Computed values

Within MACE-MPA-0+D3(BJ) (machine-learned potential), the CdSnO$_{3}$ (001) surface (C2/m) (d$_{slab}$ = 7.2 Å) is found to have a surface energy of 1.2 J/m2.
Within DFT-PBE, the (11-20) surface of ZrTiGe2 (P-6m2) (5.9 Å film) is found to have a surface energy of 1.7 J/m2.
the ordered Cd$_{0.5}$Hg$_{0.5}$Te (11$\bar{2}$0) surface (R3m) (d$_{slab}$ = 7.1 Å) was studied in DFT (LDA), where its surface energy equals 0.4 J/m2.
The (100) surface of HfTa4C5 (C2/m) (9.1 Å film) was studied in DFT (r2SCAN) (remark: doubtful: it includes the strain energy of another functional's geometry), where its surface energy equals 3.8 J/m2.